Computed values

crystal	system	functional	remark	result
c-[C(CC)CCC(CH)CHCH]* + O* → c-[C(C)CCC(CC)CHCH]* + OH* on Ru(10$\bar{1}$5)	-	r2SCAN+rVV10//rev-vdW-DF2	not checked against measurements	energy of reaction with all species adsorbed separately 0.54 eV
the reaction CH3CH(CH3)NCHCH3* → CH3CH(CH3)NCCH3* + H* on Al/Ni-terminated NiAl(110)	-	r2SCAN+rVV10//rev-vdW-DF2	not checked against measurements	energy of reaction with all species adsorbed separately -0.35 eV
amorphous SiO2 with 4.1 OH per nm²	reaction Mo(MeCp)(CO)2(NO) → Mo(MeCp)(CO)(NO)* + CO (Mo(MeCp)(CO)2(NO) = dicarbonyl(methylcyclopentadienyl)(nitrosyl)molybdenum), 1.45 nm² cell	ωB97M-V//r2SCAN+rVV10	not checked against measurements; one patch of a glass that a learned potential made; the slab has a lower form	ΔE, separated reactants → adsorbed products 0.09 eV; reaction energy from the separated reactants to the separated products 0.22 eV; energy of desorption of the volatile product 0.14 eV
bare W(110)	reaction Hf(MeCp)2Me(OMe) → Hf(MeCp)2(OMe)* + Me* (Hf(MeCp)2Me(OMe) = methoxo(methyl)bis(methylcyclopentadienyl)hafnium) at a full inhibitor layer of ethanol (bound by EtOH → C2H5O* + ½ H2; 6.7 per nm²), 1.48 nm² cell	rev-vdW-DF2//r2SCAN+rVV10	not checked against measurements; a product has no bond to the surface, and might desorb; the inhibitors move aside, over an unknown barrier	ΔE, separated reactants → adsorbed products 0.69 eV
reaction Rh(acac)(CO)2* → Rh(acac)(CO)* + CO* on Si-terminated MnP-type RhSi(011) (axes b < a < c)	acac: acetylacetonate	optB88-vdW//rev-vdW-DF2	this method puts whole depositions too far uphill	energy of reaction with all species adsorbed separately -0.33 eV
the reaction CH3C(CH2)NC(CH3)NC(CH2)CH2* + O* → CH3C(CH)NC(CH3)NC(CH2)CH2* + OH* on Cu(111)	-	optB88-vdW//rev-vdW-DF2	not checked against measurements	energy of reaction with all species adsorbed separately -0.10 eV
the reaction Co(tmeda)* → Co* + tmeda* on Si-terminated CoSi2(111) precovered with 16.1 Si per nm²	1.12 nm² cell, tmeda: tetramethylethylenediamine	optB88-vdW//rev-vdW-DF2	this method puts whole depositions too far uphill	energy of reaction with all species adsorbed separately 0.75 eV
the reaction MoO2F2* → MoOF2* + O* on Mo(321)	-	RPBE//rev-vdW-DF2	this method puts whole depositions too far uphill	energy of reaction with all species adsorbed separately -0.40 eV
bare TiN(100)	reaction C4H12NSi* + H2 → C4H13NSi + H* at a full inhibitor layer of bis(dimethylamino)dimethylsilane (bound by SiMe2(NMe2)2 → SiC4H12N* + C2H6N*; 1.1 per nm²), 1.78 nm² cell	optB88-vdW//r2SCAN+rVV10	r2SCAN+rVV10 missed its lab check on layers' densities and losses; other bonds change too	reaction energy from the separated reactants to the separated products 2.05 eV
dissociation of adsorbed CH$_3$CH$_2$CH$_2$CH$_3$ into adsorbed CH$_3$CH$_2$CH$_2$CH$_2$ and H on the Ni/Si-terminated NiSi(111) surface	-	rev-vdW-DF2	not checked against measurements	energy of reaction with all species adsorbed separately -0.86 eV
splitting of chemisorbed SiF$_4$ into adsorbed SiF$_3$ and a fluorine adatom on Si-terminated Mo$_3$Si(110)	-	r2SCAN+rVV10//rev-vdW-DF2	not checked against measurements	energy of reaction with all species adsorbed separately -0.26 eV
a-HfO$_2$ (6.7 OH/nm²)	reaction HfCl4 → HfCl3* + Cl* at a full inhibitor layer of ethanethiol (bound by EtSH + OH* → C2H5S* + H2O; 3.3 per nm²), surface cell area 1.19 nm²	r2SCAN+rVV10	not checked against measurements; one patch of a glass that a learned potential made	ΔE, separated reactants → adsorbed products -1.30 eV
the reaction Ir(cyclo[CCHCHCHCH])* → Ir* + cyclo[CCHCHCHCH]* on Ir(211)	-	RPBE//rev-vdW-DF2	this method puts whole depositions too far uphill	energy of reaction with all species adsorbed separately 0.55 eV
the reaction Ti(Cp)* → Ti* + (Cp)* on Si/Ti-terminated C54-TiSi2(131) (axes a < b < c)	-	r2SCAN+rVV10//rev-vdW-DF2	this method puts whole depositions too far uphill	energy of reaction with all species adsorbed separately 0.88 eV
decomposition of adsorbed CNH$_2$ to adsorbed NH$_2$ and adsorbed atomic carbon over the Ni-terminated (100) surface of δ-Ni$_2$Si (lattice constants b < a < c)	-	optB88-vdW//rev-vdW-DF2	not checked against measurements	energy of reaction with all species adsorbed separately -0.03 eV
the reaction Al(CH3)2Cl2* + RuCl(CO)3* → Ru(CH3)Cl(CO)3* + Al(CH3)Cl2* on Al-terminated RuAl(100)	-	optB88-vdW//rev-vdW-DF2	this method puts whole depositions too far uphill	energy of reaction with all species adsorbed separately 0.56 eV
HCOOH* → HCO* + OH* on CO-precovered Rh(111) (9.9 CO/nm²)	supercell area of 1.01 nm²	rev-vdW-DF2	not checked against measurements	energy of reaction with all species adsorbed separately 0.82 eV
Si(001)-(2×1) with all other surface sites capped by H	reaction GeCl2(g) → GeCl2* (addition to dangling bonds; the Ge atom bridges the two sites) at the two atoms of one dimer (bare Si and bare Si), 2.36 nm² supercell	r2SCAN+rVV10	not checked against measurements	overall reaction energy, from the separated reactants to the product -1.91 eV
CH$_2$OH_ads → CHOH_ads + H_ads on silicon-terminated tetragonal MoSi$_2$(112)	-	optB88-vdW//rev-vdW-DF2	not checked against measurements; the surface itself rearranges	energy of reaction with all species adsorbed separately 0.21 eV
amorphous SiBCN with 8 at.% H (Si$_{28}$B$_{24}$N$_{54}$C$_8$H$_{10}$ model)	reaction Si-C + NH3 → Si-NH2 + H-C of one molecule with one Si-C bond, representative scissile bond of 1.81 Å, attacked Si center bearing 2 N and 2 C, departing C bearing 2 B and 2 Si, angled 81°, 104° and 132° from that bond	rev-vdW-DF2 on r2SCAN+rVV10 geometries	the same calculation in r2SCAN+rVV10 missed its lab check on reaction energies; the glass is a bond-switching model; other bonds change too; this glass's gap and easiest reactions may be those of defects; the attacked bond doesn't fully break	net reaction energy E$_{rxn}$ (reference: molecule in vacuum and empty glass matrix, negative values favorable) 2.85 eV
the reaction MoO2(NH2)Br* → MoO2(HBr)(NH)* on Mo/N-terminated β-Mo2N(001)	-	r2SCAN+rVV10//rev-vdW-DF2	this method puts whole depositions too far uphill	energy of reaction with all species adsorbed separately 2.97 eV